First-principles data

formula; case; method; remark; result
bare W(110); "reaction [C6H5N]H* + Mo(NMe2)4 → [C6H5N]Mo(NMe2)3* + HNMe2 (Mo(NMe2)4 = tetrakis(dimethylamido)molybdenum) at a full inhibitor layer of aniline (bound by aniline → C6H6N* + ½ H2; 2.7 per nm²), 1.48 nm² cell, gas at 10 Pa"; transition-state theory on rev-vdW-DF2//r2SCAN+rVV10; "not checked against measurements; with estimated vibrations"; log10 of the rate constant of the reaction from the adsorbed state in s⁻¹ (250 °C) -4.4
wurtzite CoO(0001) with 5.7 bridging OH per nm² (a model of cobalt's native oxide); "H2 adsorbed on a full inhibitor layer of 3-hexyne (bound by hexyne + H* → C6H11*; 2.8 per nm²), 1.40 nm² cell, gas at 10 Pa"; transition-state theory on HSE06-D3(BJ)//r2SCAN+rVV10; r2SCAN+rVV10 missed its lab check on layers' densities and losses; log10 of the equilibrium fractional coverage by the intact molecule, ignoring reactions (250 °C) -6.2
clean (110)-oriented NiAl surface; reaction MoOCl4 → MoCl4* + O*, cell footprint 0.92 nm², gas pressure set to 10 Pa; transition-state theory on optB88-vdW//r2SCAN+rVV10; "r2SCAN+rVV10 missed its lab check on sticking probabilities; a higher saddle may lie on the way"; "Arrhenius activation energy of the reaction from the adsorbed state (250 °C) 0.43 eV; log10 of the rate constant of the reaction from the adsorbed state in s⁻¹ (250 °C) 8.3; log10 of the reverse rate constant in s⁻¹ (250 °C) 6.9; log10 of the forward rate per site in s⁻¹, ignoring the reverse reaction (250 °C) 4.2"
chlorine-passivated Si0.5Ge0.5(100)-(2×1) surface with a single Cl on every dimer atom; SiH3Cl adsorbed, cell footprint 1.22 nm², gas pressure set to 10 Pa; transition-state theory on optB88-vdW//r2SCAN+rVV10; "not checked against measurements; one random arrangement of the alloy"; log10 of the equilibrium fractional coverage by the intact molecule, ignoring reactions (250 °C) -8.7
bare Pt(111); "reaction C2H3O2* → CH3* + CO2 at a full inhibitor layer of acetic acid (bound by AcOH → C2H3O2* + ½ H2; 7.2 per nm²), 1.67 nm² cell"; transition-state theory on optB88-vdW//r2SCAN+rVV10; r2SCAN+rVV10 missed its lab check on layers' densities and losses; "Arrhenius activation energy of desorption of the gaseous product (250 °C) 0.20 eV; log10 of the rate constant of desorption of the gaseous product in s⁻¹ (250 °C) 12.2"
a-HfO2 (6.7 OH/nm²); "reaction [C8H17S]* + HfCp(NMe2)3 → NMe2* + [C8H17S]Hf(C5H5)(NMe2)2 (HfCp(NMe2)3 = (cyclopentadienyl)tris(dimethylamido)hafnium) at a full inhibitor layer of 1-octanethiol (bound by OctSH + OH* → C8H17S* + H2O; 4.2 per nm²), cell footprint 1.19 nm², gas pressure set to 10 Pa"; transition-state theory on rev-vdW-DF2//r2SCAN+rVV10; "not checked against measurements; from a constrained structure, not a true saddle; one patch of a glass that a learned potential made; the final products' energy is unknown; with estimated vibrations"; "log10 of the net rate per site in s⁻¹, ignoring competing reactions (150 °C) -54.9; log10 of the net rate per site in s⁻¹, ignoring competing reactions (250 °C) -45.7; log10 of the net rate per site in s⁻¹, ignoring competing reactions (350 °C) -39.5"
beta-Si3N4 (0001) with 6.0 OH and 6.0 NH groups per nm²; reaction O-H* + Ru(C6H6)(chd) → O-Ru(chd)(C6H6·H)* (Ru(C6H6)(chd) = (benzene)(1,3-cyclohexadiene)ruthenium), surface cell area 1.50 nm²; HSE06-D3(BJ)//r2SCAN+rVV10; "not checked against measurements; the slab has a lower form"; reaction energy (from the separated reactants to the adsorbed products) 0.39 eV
TiN(111), with a full layer of F in the places of the next N versus amorphous HfO2 with 6.7 OH per nm²; initial uptake of MoO2Cl2 with no inhibitor, precursor gas at 10 Pa; transition-state theory on r2SCAN+rVV10 (no better than guessing on published processes); "this method missed its lab check on sticking probabilities; first steps on ideal surfaces, not a film's selectivity; one patch of a glass that a learned potential made; the limits are for a further step that takes 1 s or no time; this approach missed its lab check on selectivity; uptake on F-covered TiN is rough"; "lower limit of log10 of the uptake rate on F-covered TiN over that on HfO2 (250 °C) -3.2; lower limit of log10 of the uptake rate on F-covered TiN over that on HfO2 (400 °C) -6.2; lower limit of log10 of the uptake rate on F-covered TiN over that on HfO2 (550 °C) -8.1; upper limit of log10 of the uptake rate on F-covered TiN over that on HfO2 (250 °C) 0.0; upper limit of log10 of the uptake rate on F-covered TiN over that on HfO2 (400 °C) -0.3; upper limit of log10 of the uptake rate on F-covered TiN over that on HfO2 (550 °C) -0.8"
a-SiO2 (4.1 OH/nm²); "(ethylcyclopentadienyl)(pyrrolyl)ruthenium adsorbed on a full inhibitor layer of (dimethylamino)trimethylsilane (bound by SiMe3(NMe2) + H* → SiC3H9* + C2H7N; 2.8 per nm²), less one molecule per cell,, surface cell area 1.45 nm²"; rev-vdW-DF2//r2SCAN+rVV10; "not checked against measurements; one patch of a glass that a learned potential made; the slab has a lower form"; molecular adsorption energy (negative if bound) -0.64 eV
TiN(111), with a full layer of NH in the places of the next N; reaction N-H* + MoF6 → N-MoF5* + HF, 0.93 nm² cell, gas at 10 Pa; transition-state theory on r2SCAN+rVV10; this method missed its lab check on sticking probabilities; "log10 of the reverse rate constant in s⁻¹ (250 °C) -2.2; log10 of the reaction probability per collision (250 °C) -0.3"
bare NiSi(010), in the setting Pnma, whose b is the shortest axis; "tetrakis(dimethylamido)hafnium adsorbed on a full inhibitor layer of butanethiol (bound by BuSH → C4H9S* + H*; 4.4 per nm²), 1.13 nm² cell"; r2SCAN+rVV10; "crowded by its periodic images; the slab has a lower form"; "shortest distance from the molecule's H to an inhibitor's H 2.18 Å; height of the precursor's Hf above the undisturbed layer's top heavy atom 2.4 Å; net Bader charge of the adsorbed molecule 0.02 e"
clean ruthenium (0001) surface; "reaction [C5H6O2]H* + Hf(NEtMe)4 → [C5H6O2]Hf(NEtMe)3* + HNEtMe (Hf(NEtMe)4 = tetrakis(ethylmethylamido)hafnium) at a full inhibitor layer of acetylacetone (enol) (bound by Hacac → C5H7O2* + ½ H2; 2.5 per nm²), cell footprint 1.57 nm², gas pressure set to 10 Pa"; transition-state theory on optB88-vdW//r2SCAN+rVV10; "not checked against measurements; with estimated vibrations"; log10 of the rate constant of desorption of the gaseous product in s⁻¹ (250 °C) 11.2
hydroxylated (0001) surface of hexagonal La2O3 with 10.0 OH groups per nm²; "tricarbonyl(trimethylenemethane)ruthenium adsorbed on a full inhibitor layer of butanethiol (bound by BuSH + OH* → C4H9S* + H2O; 5.8 per nm²), less one molecule per cell,, surface cell area 1.20 nm²"; HSE06-D3(BJ)//r2SCAN+rVV10; "not checked against measurements; the slab has a lower form; the surface has many forms, and lower ones may exist"; molecular adsorption energy (negative if bound) -0.63 eV
amorphous MoO3 with an OH density of 4.1 nm⁻², as a model of native Mo oxide; "reaction Ru(tmm)(CO)3 → Ru(tmm)(CO)2* + CO (Ru(tmm)(CO)3 = tricarbonyl(trimethylenemethane)ruthenium) at a full inhibitor layer of 3-hexyne (bound by hexyne + H* → C6H11*; 2.7 per nm²), less one molecule per cell,, cell footprint 1.46 nm², gas pressure set to 10 Pa"; transition-state theory on optB88-vdW//r2SCAN+rVV10; "not checked against measurements; an unconfirmed saddle; one patch of a glass that a learned potential made; with estimated vibrations"; "log10 of the rate constant of the reaction from the adsorbed state in s⁻¹ (250 °C) -4.6; log10 of the reverse rate constant in s⁻¹ (250 °C) 10.2"
amorphous Al2O3 with 7.2 OH per nm²; "reaction MoCl5 → MoCl4* + Cl* at a full inhibitor layer of octylphosphonic acid (bound by OctPO3H2 → OctPO3H2*; 4.5 per nm²), less one molecule per cell,, 1.11 nm² cell, gas at 10 Pa"; transition-state theory on r2SCAN+rVV10; "not checked against measurements; an unconfirmed saddle; one patch of a glass that a learned potential made; the reference layer relaxed to a lower form; the slab has a lower form; with estimated vibrations"; "log10 of the prefactor of the reaction from the adsorbed state in s⁻¹ (400 °C) 10.3; log10 of the rate constant of the reaction from the adsorbed state in s⁻¹ (400 °C) -2.9"
clean copper (111) surface; "reaction 2 CH3SO3* → C2H6SO3* + SO3* at a full inhibitor layer of methanesulfonic acid (bound by MeSO3H → CH3SO3* + ½ H2; 5.4 per nm²), surface cell area 1.48 nm²"; transition-state theory on rev-vdW-DF2//r2SCAN+rVV10; "r2SCAN+rVV10 missed its lab check on layers' densities and losses; faster ways of decomposing weren't searched; other bonds change too; the product can fall back, so it assumes a further step that takes 1 s; the products may lie far above their lowest places; with estimated vibrations"; "log10 of the net rate per site in s⁻¹, ignoring competing reactions (150 °C) -9.8; log10 of the net rate per site in s⁻¹, ignoring competing reactions (250 °C) -7.9; log10 of the net rate per site in s⁻¹, ignoring competing reactions (350 °C) -6.7; log10 of the net rate per site in s⁻¹, ignoring competing reactions (450 °C) -5.8"
bare C54-TiSi2(001); "MoCl5 adsorbed on a full inhibitor layer of ethanol (bound by EtOH → C2H5O* + H*; 5.1 per nm²), less one molecule per cell,, 1.57 nm² cell"; rev-vdW-DF2//r2SCAN+rVV10; "not checked against measurements; the slab has a lower form"; molecular adsorption energy (negative if bound) -2.19 eV
amorphous WO3, OH coverage 4.1 nm⁻² (native WOx model); reaction O-H* + Ru(PhEt)(Et-chd) → O-Ru(PhEt)(Et-chd·H)* (Ru(PhEt)(Et-chd) = (1-ethyl-1,4-cyclohexadiene)(ethylbenzene)ruthenium), cell footprint 1.46 nm², gas pressure set to 10 Pa; transition-state theory on optB88-vdW//r2SCAN+rVV10; "r2SCAN+rVV10 missed its lab check on sticking probabilities; a higher saddle may lie on the way; a lower path may exist; an electron probably moves on adsorption; an upper limit; crowded by its periodic images; one patch of a glass that a learned potential made; the adsorbed molecule is an ion; with estimated vibrations"; log10 of the rate constant of the reaction from the adsorbed state in s⁻¹ (250 °C) 0.7
Si(100)-(2×1), with one H on each dimer atom, carrying the product of Ru(chd)(CO)3 → Ru(chd)(CO)2* + CO; reaction RuH(chd)(CO)2* + H2 → RuH(chd)(CO)(H2)* + CO, cell footprint 1.18 nm², gas pressure set to 10 Pa; transition-state theory on rev-vdW-DF2//r2SCAN+rVV10; "not checked against measurements; an unconfirmed saddle; other bonds change too; the saddle may be that of another motion; with estimated vibrations"; "log10 of the net rate per site in s⁻¹, ignoring competing reactions (150 °C) -20.3; log10 of the net rate per site in s⁻¹, ignoring competing reactions (250 °C) -16.0; log10 of the net rate per site in s⁻¹, ignoring competing reactions (350 °C) -13.0; log10 of the net rate per site in s⁻¹, ignoring competing reactions (450 °C) -10.9"
4H-SiC(0001), with one H on each top Si atom; reaction Si-H* + Hf(NEtMe)4 → Si-Hf(NEtMe)3* + HNEtMe (Hf(NEtMe)4 = tetrakis(ethylmethylamido)hafnium), 1.56 nm² cell, gas at 10 Pa; transition-state theory on rev-vdW-DF2//r2SCAN+rVV10; "this method missed its lab check on sticking probabilities; a lower path may exist; on the hexagonally stacked one of this polytype's two terraces; the saddle may be that of another motion"; "log10 of the net rate per site in s⁻¹, ignoring competing reactions (150 °C) -20.1; log10 of the net rate per site in s⁻¹, ignoring competing reactions (250 °C) -17.2; log10 of the net rate per site in s⁻¹, ignoring competing reactions (350 °C) -15.3; log10 of the net rate per site in s⁻¹, ignoring competing reactions (450 °C) -13.8"
bare cubic TaN(100), distorted versus amorphous HfO2 with 6.7 OH per nm²; initial uptake of tetrakis(dimethylamido)hafnium with no inhibitor, precursor gas at 10 Pa; transition-state theory on optB88-vdW//r2SCAN+rVV10 (no better than guessing on published processes); "r2SCAN+rVV10 missed its lab check on sticking probabilities; first steps on ideal surfaces, not a film's selectivity; one patch of a glass that a learned potential made; this approach missed its lab check on selectivity; uptake on TaN(100) may be too high"; "log10 of the uptake rate on TaN(100) over that on HfO2 (150 °C) 0.0; log10 of the uptake rate on TaN(100) over that on HfO2 (250 °C) 0.0; log10 of the uptake rate on TaN(100) over that on HfO2 (350 °C) 0.0"
bare Co(0001) versus amorphous SiO2 with 4.1 OH per nm²; initial uptake of bis(tert-butylimido)bis(dimethylamido)molybdenum with no inhibitor, precursor at 10 Pa; transition-state theory on r2SCAN+rVV10 (no better than guessing on published processes); "this method missed its lab check on sticking probabilities; first steps on ideal surfaces, not a film's selectivity; one patch of a glass that a learned potential made; the slab has a lower form; this approach missed its lab check on selectivity; uptake on Co(0001) may be too high; uptake on SiO2 may be too high"; "log10 of the uptake rate on Co(0001) over that on SiO2 (150 °C) 0.0; log10 of the uptake rate on Co(0001) over that on SiO2 (250 °C) 0.0; log10 of the uptake rate on Co(0001) over that on SiO2 (350 °C) 0.0"
disordered RuO2 adlayer on Ru(0001) with surface OH coverage of 3.8 per nm² (model of native RuOx on Ru); "reaction Ru(EtCp)2 → C14H17Ru* + H* (by C-H scission, on the surface's metal atoms; Ru(EtCp)2 = bis(ethylcyclopentadienyl)ruthenium) at a full inhibitor layer of aniline (bound by aniline + OH* → C6H6N* + H2O; 3.8 per nm²), less one molecule per cell,, surface cell area 1.57 nm²"; r2SCAN+rVV10; "not checked against measurements; its electronic state is in doubt; one patch of a glass that a learned potential made; other bonds change too; the inhibitors move aside, over an unknown barrier"; "transition-state energy (relative to the separated reactants) -0.20 eV; activation barrier (from the adsorbed state) 1.08 eV; shift of the transition-state energy by the inhibitor (inhibited less uninhibited surface, each at its best site) 0.22 eV; reaction energy (from the separated reactants to the adsorbed products) -0.73 eV"
amorphous TiO2 with 4.1 OH per nm², carrying the product of O-H* + Ru(chd)(CO)3 → O-Ru(CO)3(chd·H)*; reaction Ru(CO)3(chd·H)* + H2 → RuH(CO)3(chd·H)* + H* (with that H on an atom that held the fragment), 1.46 nm² cell, gas at 10 Pa; transition-state theory on r2SCAN+rVV10; "not checked against measurements; one patch of a glass that a learned potential made; the product can fall back, so it assumes a further step that takes 1 s; the saddle may be that of another motion; with estimated vibrations"; "log10 of the net rate per site in s⁻¹, ignoring competing reactions (150 °C) -13.3; log10 of the net rate per site in s⁻¹, ignoring competing reactions (250 °C) -12.8; log10 of the net rate per site in s⁻¹, ignoring competing reactions (350 °C) -12.5; log10 of the net rate per site in s⁻¹, ignoring competing reactions (450 °C) -12.3"
m-ZrO2(-111) hydroxylated with 4.5 bridging OH nm⁻²; reaction O-H* + Ru(EtCp)(dmpd) → O-Ru(EtCp)* + Hdmpd (Ru(EtCp)(dmpd) = (2,4-dimethylpentadienyl)(ethylcyclopentadienyl)ruthenium), cell footprint 1.33 nm², gas pressure set to 10 Pa; transition-state theory on HSE06-D3(BJ)//r2SCAN+rVV10; r2SCAN+rVV10 missed its lab check on sticking probabilities; "Arrhenius activation energy of the reaction from the adsorbed state (250 °C) 1.42 eV; log10 of the rate constant of the reaction from the adsorbed state in s⁻¹ (250 °C) 0.5; log10 of the reverse rate constant in s⁻¹ (250 °C) 7.2; log10 of the reaction probability per collision (250 °C) -6.7"
hydroxylated rutile SnO2(110), with 4.7 terminal OH and 4.7 bridging OH per nm²; "reaction C3H9OSi* + H* → C3H10OSi at a full inhibitor layer of (dimethylamino)trimethylsilane (bound by SiMe3(NMe2) + H* → SiC3H9* + C2H7N; 2.3 per nm²), 1.29 nm² cell"; transition-state theory on r2SCAN+rVV10; "this method missed its lab check on layers' densities and losses; no saddle was found; sensitive to the slab's thickness"; "log10 of the net rate per site in s⁻¹, ignoring competing reactions (150 °C) -9.8; log10 of the net rate per site in s⁻¹, ignoring competing reactions (250 °C) -4.3; log10 of the net rate per site in s⁻¹, ignoring competing reactions (350 °C) -0.6; log10 of the net rate per site in s⁻¹, ignoring competing reactions (450 °C) 2.0"
amorphous Ta2O5 with 4.7 OH per nm², carrying the product of O-H* + Ru(acac)2(CO)2 → O-Ru(acac)(CO)2* + Hacac; reaction Ru(acac)(CO)2* + H2 → RuH(CO)2* + Hacac, 1.27 nm² cell, gas at 10 Pa; transition-state theory on r2SCAN+rVV10; "not checked against measurements; a lower path may exist; one patch of a glass that a learned potential made; the precursor's own reaction is doubtful; the reference surface relaxed to a lower form; the slab has a lower form"; "log10 of the net rate per site in s⁻¹, ignoring competing reactions (150 °C) -16.5; log10 of the net rate per site in s⁻¹, ignoring competing reactions (250 °C) -12.8; log10 of the net rate per site in s⁻¹, ignoring competing reactions (350 °C) -10.2; log10 of the net rate per site in s⁻¹, ignoring competing reactions (450 °C) -8.3"
clean cobalt (0001) surface; "reaction Hf(NMe2)4 → Hf(NMe2)3* + NMe2* (Hf(NMe2)4 = tetrakis(dimethylamido)hafnium) at a full inhibitor layer of butanal (bound by butanal → C4H7O* + ½ H2; 6.1 per nm²), cell footprint 1.47 nm², gas pressure set to 10 Pa"; transition-state theory on r2SCAN+rVV10; "not checked against measurements; a structure isn't fully relaxed; from a constrained structure, not a true saddle; with estimated vibrations"; "log10 of the prefactor of the reaction from the adsorbed state in s⁻¹ (250 °C) 9.9; log10 of the rate constant of the reaction from the adsorbed state in s⁻¹ (250 °C) -46.3"
clean rhodium (111) surface; "tetrakis(dimethylamido)hafnium adsorbed on a full inhibitor layer of aniline (bound by aniline → C6H6N* + ½ H2; 3.0 per nm²), surface cell area 0.99 nm²"; r2SCAN+rVV10; "not checked against measurements; r2SCAN+rVV10's magnetism here may be an artefact"; molecular adsorption energy (negative if bound) -1.12 eV
bare cubic TaN(100), distorted; "pentakis(dimethylamido)tantalum adsorbed on a full inhibitor layer of bis(dimethylamino)dimethylsilane (bound by SiMe2(NMe2)2 → SiC4H12N* + C2H6N*; 1.3 per nm²), less one molecule per cell,, surface cell area 1.54 nm²"; optB88-vdW//r2SCAN+rVV10; "not checked against measurements; its electronic state is in doubt; the ideal slab's distortion is peculiar to this cell"; molecular adsorption energy (negative if bound) -1.84 eV
clean molybdenum (110) surface; "reaction C7H15F3NSi* → CH2* + C6H13F3NSi* at a full inhibitor layer of (dimethylamino)dimethyl(3,3,3-trifluoropropyl)silane (bound by SiMe2(C2H4CF3)(NMe2) → SiC7H15NF3* + ½ H2; 2.0 per nm²), surface cell area 1.54 nm²"; transition-state theory on r2SCAN+rVV10; "this method missed its lab check on layers' densities and losses; faster ways of decomposing weren't searched; the product can fall back, so it assumes a further step that takes 1 s; the products may lie far above their lowest places; the reference surface relaxed to a lower form; with estimated vibrations"; "log10 of the net rate per site in s⁻¹, ignoring competing reactions (150 °C) 4.4; log10 of the net rate per site in s⁻¹, ignoring competing reactions (250 °C) 3.5; log10 of the net rate per site in s⁻¹, ignoring competing reactions (350 °C) 2.8; log10 of the net rate per site in s⁻¹, ignoring competing reactions (450 °C) 2.4"
Cu2O(100) with 5.6 bridging OH per nm² (a model of copper's native oxide), carrying the product of O-H* + Ru(EtCp)(NC4H4) → O-Ru(EtCp)* + pyrrole; reaction Ru(EtCp)* + H2 → RuH(EtCp)* + H* (with that H on an atom that held the fragment), 1.43 nm² cell, gas at 10 Pa; transition-state theory on HSE06-D3(BJ)//r2SCAN+rVV10; "not checked against measurements; a lower path may exist; the precursor's own reaction is doubtful; the product can fall back, so it assumes a further step that takes 1 s; with estimated vibrations"; "log10 of the net rate per site in s⁻¹, ignoring competing reactions (150 °C) -14.3; log10 of the net rate per site in s⁻¹, ignoring competing reactions (250 °C) -13.5; log10 of the net rate per site in s⁻¹, ignoring competing reactions (350 °C) -13.0; log10 of the net rate per site in s⁻¹, ignoring competing reactions (450 °C) -12.6"